DFT results

We ran MS-B86bl on HfO$_6$SnZr (space group I4mm, tetragonal) and found that its mean electron mass is 0.32 electron masses. We ran M06-SX on AuNCO (space group Cmcm) (at 8 GPa) and found that its mean electron mass is 0.20 electron masses. We ran LDA on BeSe (space group P63/mmc) (at 2 GPa) and found that its mean electron mass is 0.43 electron masses. We ran r2SCAN on K2SiBr6 (space group I4/m) and found that its mean electron mass is 0.50 electron masses. We ran rev-vdW-DF2 on ClScSe (space group Pmmn, orthorhombic) (remark: doubtful) and found that its mean electron mass is 1.68 electron masses. When NaHg2AlS4 (space group I-42m) is calculated with mTASK, the mean electron mass is 0.23 electron masses. We ran LDA on CH$_6$F$_6$N$_3$Sb (space group R$\bar{3}$m, rhombohedral) and found that its mean electron mass is 1.04 electron masses. When CCuNO (space group P2$_1$/m, monoclinic) is calculated with r²SCAN+D3(BJ) (remark: doubtful), the mean electron mass is 1.47 electron masses. We ran PBEsol on BaP3 (space group P21/c) and found that its mean electron mass is 0.68 electron masses. We ran PBEsol on InIrS$_4$ (space group P2/m, monoclinic) (remark: doubtful: the gap is so narrow that the bands may be inverted) and found that its mean electron mass is 0.35 electron masses. When LiLuS2 (space group R-3m) is calculated with LDA, the mean electron mass is 0.38 electron masses. When KSnAs (space group P63mc) (-2% biaxial strain in the (10-10) plane) is calculated with SCAN, the mean electron mass is 0.11 electron masses. We ran SCAN+rVV10 on O$_8$PbSc$_4$Sr (space group P$\bar{3}$1m, trigonal) and found that its mean electron mass is 1.68 electron masses. Experimentally, SiO2 (amorphous) has an electron mass of 0.5 m_e (film, tunnelling effective mass, thermally grown thin oxide, Fowler-Nordheim tunnelling). When β-cristobalite SiO2 (space group I-42d) is calculated with LDA, the mean electron mass is 0.64 electron masses. We ran r2SCAN on cotunnite (PbCl2) (space group Pnma) and found that its mean electron mass is 0.85 electron masses. We ran r2SCAN on Al$_4$As$_4$SZn (space group R3m, rhombohedral) and found that its mean electron mass is 0.34 electron masses. We ran PBEsol on HgPbSe$_3$Zn (space group P3m1, trigonal) and found that its mean electron mass is 0.12 electron masses. In the lab, SiC (α, wurtzite, P63mc) shows an electron mass of 0.6 m_e. When SiC (space group P3m1) is calculated with PBEsol, the mean electron mass is 0.35 electron masses. We ran MS2 on AsO$_4$Yb (space group I4$_1$/amd, tetragonal) (-1.5% uniaxial strain along [001]) and found that its mean electron mass is 0.41 electron masses. We ran HLE17 on C2H4N2O2 (space group P21/c) (at 6 GPa) and found that its mean electron mass is 1.58 electron masses. We ran r²SCAN+D3(BJ)-ATM on ordered YAgSe$_{0.75}$S$_{0.25}$Te (space group Pm, monoclinic) (+3.6% shear strain between [001] and [010]) and found that its mean electron mass is 0.56 electron masses. When PbZn5Te6 (space group P3m1) is calculated with r2SCAN, the mean electron mass is 0.68 electron masses. When CdMgO$_6$Zn$_4$ (space group P3m1, trigonal) is calculated with HSE06, the mean electron mass is 0.29 electron masses. In experiments on O3W (P21/c) at ambient pressure, the electron mass is 0.9 m_e (298 K, approximate value). When cubic O$_3$W (at 10 GPa) is calculated with GLLB-SC (remark: doubtful), the mean electron mass is 0.35 electron masses. We ran LDA+U on InMg$_2$O$_6$V (space group R3, rhombohedral) and found that its mean electron mass is 1.12 electron masses. We ran r²SCAN+rVV10 on C$_{28}$H$_{22}$O$_2$S$_4$ (space group P2$_1$/c, monoclinic) (at 1.5 GPa) (remark: doubtful: the cell isn't fully relaxed) and found that its mean electron mass is 1.95 electron masses. When BaBiCuSe$_3$ (space group Cmcm, orthorhombic) is calculated with r2SCAN (remark: doubtful), the mean electron mass is 0.28 electron masses. When Cd$_4$Hg$_2$SeTe$_5$ (space group Cm, monoclinic) is calculated with r2SCAN, the mean electron mass is 0.05 electron masses. We ran r2SCAN on AgLaO$_4$Ti (space group P4/nmm, tetragonal) (at 3 GPa) and found that its mean electron mass is 0.70 electron masses. When ordered Na$_{0.5}$Li$_{0.5}$BC (space group P$\bar{6}$m2, hexagonal) (+3% uniaxial strain along [0001], other dimensions held) is calculated with r2SCAN, the mean electron mass is 1.14 electron masses. Experimentally, unstrained CdSe (P63mc) has an electron mass of 0.13 m_e (mean value). When wurtzite CdSe (space group P6$_3$mc, hexagonal) (+4.5% shear strain between [0001] and [11-20]) is calculated with HSE06, the mean electron mass is 0.11 electron masses. When O$_3$SiZn ilmenite (+3.6% uniaxial strain along [0001], other dimensions held) is calculated with r2SCAN, the mean electron mass is 0.35 electron masses.